First-principles data

With PBEsol, we obtain for ordered Ge₀.₂₅Si₀.₇₅O₂ (Pmmm, orthorhombic) (-1% uniaxial strain along [001]) a hole effective mass (harmonic mean over directions) of 1.226 mₑ, an energy relative to the unstrained structure of 1.554 meV per atom and a uniaxial stress (tension positive) of -5.525 GPa. Calculations on GeSi₂N₄ (Pm, monoclinic) (-3% biaxial strain in the (100) plane) with PBEsol (remark: doubtful) yield a hole effective mass (harmonic mean over directions) of 8.435 mₑ. With PBE+D3, we obtain for AlBNAs (P6̄m2, hexagonal) (remark: doubtful) a hole effective mass (harmonic mean over directions) of 1.042 mₑ. Calculations on ScBi₃O₆ (P3̄m1, trigonal) with AM05 yield a hole effective mass (harmonic mean over directions) of 1.629 mₑ. With PBE, we obtain for alpha-Ga₄GeO₈ (at 12 GPa) (remark: doubtful) a hole effective mass (harmonic mean over directions) of 3.810 mₑ. Calculations on ScGaB₂N₄ (P4̄2m, tetragonal) with PBEsol yield a hole effective mass (harmonic mean over directions) of 1.207 mₑ, a G_VRH of 82.05 GPa, a VRH-averaged elastic modulus E of 220.5 GPa, an elastic stiffness c11 of 315.2 GPa and an elastic stiffness c12 of 188.2 GPa. With RPBE, we obtain for ordered In₀.₅Ga₀.₅N (Cm, monoclinic) (+1.5% uniaxial strain along [100]) a hole effective mass (harmonic mean over directions) of 0.149 mₑ. With MS2, we obtain for Ag₂SiF₆ (Fm3̄m, cubic) (remark: doubtful) a hole effective mass (harmonic mean over directions) of 3.396 mₑ. Calculations on ZrHfSiO6 (P2) with PBEsol (remark: doubtful) yield a hole effective mass (harmonic mean over directions) of 2.323 mₑ. Calculations on Ca₂TiSiO₆ (P4/mmm, tetragonal) with PBE (remark: doubtful) yield a hole effective mass (harmonic mean over directions) of 1.081 mₑ. Calculations on NaLiNb₂O₆ (R3, rhombohedral) (+0.75% shear strain between [0001] and [1-100]) with PBE yield a hole effective mass (harmonic mean over directions) of 2.948 mₑ, an energy relative to the unstrained structure of 0.065 meV per atom and a shear stress τ of 0.221 GPa. Calculations on ScInGa2O6 (R3) (+0.75% biaxial strain in the (0001) plane) with r²SCAN (remark: doubtful) yield a hole effective mass (harmonic mean over directions) of 2.093 mₑ. With r2SCAN+D3(BJ), we obtain for In₂Ga₆Te₃Se₅ (P3m1, trigonal) (at 1 GPa) a hole effective mass (harmonic mean over directions) of 0.232 mₑ. Calculations on Sn₃Zn₂CdS₃Se₃ (P31m, trigonal) with PBEsol (remark: doubtful) yield a hole effective mass (harmonic mean over directions) of 0.554 mₑ. Calculations on Ba3Sn2 (P43212) with PBEsol yield a hole effective mass (harmonic mean over directions) of 0.852 mₑ. Calculations on PbZn₅S₆ (P3m1, trigonal) (on the lattice of HgZn5S6) with PBEsol yield a hole effective mass (harmonic mean over directions) of 0.687 mₑ.